{"compound": "YIr4Sn6", "space_group": "I-42m", "method": "r2SCAN", "interband imaginary permittivity ε″ at 0.5 eV": 19, "interband imaginary permittivity ε″ at 0.75 eV": 16, "interband imaginary permittivity ε″ at 1 eV": 18, "interband imaginary permittivity ε″ at 1.25 eV": 9.7, "interband imaginary permittivity ε″ at 1.5 eV": 8.3, "interband imaginary permittivity ε″ at 2 eV": 12}